DFT results

| Crystal | Space group | Theory | ρ [g/cc] | Decomposition energy (negative if stable) [meV/atom] | E_coh per atom [eV atom⁻¹] |
|---|---|---|---|---|---|
| GaCl2F | Cmc2_1, orthorhombic | r2SCAN+rVV10 | 2.49 | 78 | 3.45 |